Simulation summary

## tetragonal C₃Si₇ in No. 119
DFT-HSE06 results
cell volume per atom: 14.5 Å³/atom

## monoclinic LaScAu₂O₆ in No. 10
DFT-PBEsol results
cell volume per atom: 14.2 Å³/atom

## tetragonal Ti₂Nb in No. 139
BEEF-vdW results
DOS near EF (about ±0.2 eV): 1.752 states/eV per atom
average vF: 2.682 10⁵ m/s
ħω_p (directional average): 4.910 eV
basal-plane Drude plasma energy ħω_p: 4.816 eV
Drude plasma energy ħω_p along the c axis: 5.093 eV
(ρλ)_avg over directions: 6.814 10⁻¹⁶ Ω m²

## rhombohedral CdLaLuSiO₆ in No. 146, same cell size and shape as MgLaLuSiO₆
DFT-PBEsol results
static k value: 17.3

## hexagonal Ca₂PdCuP₂ in No. 187
DFT-r2SCAN results
E_f: -1.06 eV/atom

## sinoite (Si₂N₂O), [001]–[100] shear strain: +2.25%
r2SCAN0 results
calculated band gap Eg: 7.64 eV

## orthorhombic GaAl₂P₃ in No. 20
DFT-r2SCAN results
calculated band gap Eg: 1.92 eV

## orthorhombic InGa₂N₂As in No. 44
DFT (LDA) results
remark: doubtful: it includes the strain energy of another functional's geometry
E_f: -0.21 eV/atom

## hexagonal SrLiBi in No. 194
DFT-HSE06 results
remark: doubtful
average electron effective mass: 0.33 m₀

## BaLaS2F in P4/nmm, +0.5% biaxial strain in the (100) plane
DFT-PBEsol results
remark: without LO-TO splitting
highest phonon wavenumber at q = 0 (without LO–TO splitting): 363 1/cm

## trigonal Hg₃SSe₂ in No. 156, under 2 GPa pressure
PET-OMat-S (machine-learned potential) results
cell volume per atom: 28.3 Å³/atom

## trigonal TiSn₃S₄Se₄ in No. 156
DD-r2SCANH results
calculated band gap Eg: 0.96 eV

## β-Ge3N4 in P63/m
DFT-PBEsol results
cell volume per atom: 12.4 Å³/atom

## Rb4GaBr5 in I4
DFT-r2SCAN results
remark: without LO-TO splitting
highest phonon wavenumber at q = 0 (without LO–TO splitting): 128 1/cm

## Hg6SSe2Te3 in P3m1
Stillinger-Weber (force field) results
minimum optical phonon frequency ω_min at the Γ point (imaginary modes negative): 19.66 1/cm

## Ge2Se3 in R-3m
DFT-HSE06 results
remark: doubtful: it includes the strain energy of another functional's geometry
E_f: -0.15 eV/atom

## monoclinic InSbS in No. 11, same cell size and shape as InAsS
DFT-r2SCAN results
DOS near EF (about ±0.2 eV): 0.255 states/eV per atom

## trigonal CoNiCuAl₃ in No. 156
DFT-HSE06 results
calculated band gap Eg: 0.00 eV

## trigonal Ca₂Al₂Se₅ in No. 164
r2SCAN+D3(BJ) results
cell volume per atom: 25.6 Å³/atom

## rhombohedral CaMgPH in No. 166, (11-20) in-plane biaxial strain of -1%
DFT-HSE06 results
remark: without LO-TO splitting
highest phonon wavenumber at q = 0 (without LO–TO splitting): 1179 1/cm

## trigonal HfCrSi₂C₄ in No. 156
DFT-PBEsol results
magnetic moment per atom: 0.23 μB/atom

## Fe3Al2Pb in P-6m2
DFT (LDA) results
calculated band gap Eg: 0.00 eV

## rhombohedral ordered CdS₀.₂Se₀.₆Te₀.₂ in No. 160
HSEsol results
remark: without LO-TO splitting
highest phonon wavenumber at q = 0 (without LO–TO splitting): 286 1/cm

## tetragonal K₃InBr₄ in No. 139, (001) in-plane biaxial strain of +3.6%
r2SCAN+SOC results
calculated band gap Eg: 2.85 eV

## orthorhombic YZn₃Ru₂ in No. 65
DFT-HSE06 results
calculated band gap Eg: 0.00 eV

## orthorhombic TaSi in No. 62, +1% uniaxial deformation along [001], cell otherwise fixed
HSEsol+SOC results
calculated band gap Eg: 0.00 eV

## Ti6Cd2Cu in Fmmm, +1.5% uniaxial strain along [010]
r2SCAN-L results
calculated band gap Eg: 0.00 eV

## tetragonal Nb₂TiAu₂ in No. 139
MACE-MPA-0 (machine-learned potential) results
cell volume per atom: 17.5 Å³/atom

## tetragonal ZrIn₂Ga in No. 139
SCAN+rVV10 results
DOS near EF (about ±0.2 eV): 0.278 states/eV per atom
average vF: 7.825 10⁵ m/s

## K2VBr3F in Immm, on the lattice of K2VCl3F
r2SCAN+D3(BJ)-ATM results
magnetic moment per atom: 0.43 μB/atom

## Ta2SiGe in Cmmm
HSE12 results
DOS near EF (about ±0.2 eV): 0.296 states/eV per atom
average vF: 10.04 10⁵ m/s

## trigonal Ga₂AlPAs₂ in No. 156
DFT-PBEsol results
lattice parameter a: 3.957 Å
c-axis lattice parameter: 9.687 Å
mass density: 4.390 g cm⁻³
mean nearest-neighbor separation: 2.406 Å
shortest P–neighbor distance in the first coordination shell: 2.366 Å
distance from P to its farthest first-shell neighbor: 2.399 Å